Computed values

According to BEEF-vdW on rescaled rev-vdW-DF2 geometries, subsurface N_i in Mo(111) (9.7 N/nm² adlayer (5 per cell), weakest-bound atom placed in its most stable position 2.15 to 4.3 Å beneath the surface, all others adsorbed) (remark: the same calculation in rev-vdW-DF2 missed its lab check on pure metals; the layer reconstructs the surface, and other reconstructions may be lower) has a relative energy (on-surface nitrogen taken as zero) of 1.25 eV.

At the HSE06 hybrid DFT level, the arsenic vacancy near the interface between HfO2 and Ga-terminated GaAs(001) (7.6 Å from interface 1 toward the GaAs bulk, top cation-terminated (001) GaAs/HfO2 boundary, bonds to 4 Ga) (remark: one site in one model) shows a total spin magnetization in charge state -2 of 1 μB, a minimum Ga–Ga distance across the vacancy (q = -2) of 2.53 Å and a maximum Hirshfeld spin moment on a single atom (Ga), charge state -2 of 0.24 μB.

According to optB88-vdW//rev-vdW-DF2, AlHCl(ads) → AlH(ads) + Cl(ads) on Al/Cu-terminated η2-CuAl(001) in the b < c < a axis setting (remark: the same calculation in rev-vdW-DF2 missed its lab check; the saddle has no imaginary mode on a rigid slab) has a reaction barrier measured from the adsorbed reactant of 0.29 eV.

At the r2SCAN on HSE06 geometries level, the tungsten–yttrium complex (W_{Hf}–Y_{Hf}) in HfZrO4 (Pc, No. 7) (polar orthorhombic phase, Hf and Zr in alternate (001) planes, charge -1, spin 1, about C1 symmetry, nucleus: O with 1 W at 2.04 Å, 1 Hf at 2.13 Å and 1 Zr at 2.15 Å, 2.04 Å from the atom with the most spin) (remark: in a test radical the isotropic part was over 25% off the all-electron value) shows an a_iso(¹⁷O) of -2.19 MHz and an electron–nuclear dipolar coupling constant T for ¹⁷O (A∥ = A_iso + 2T) of 2.07 MHz.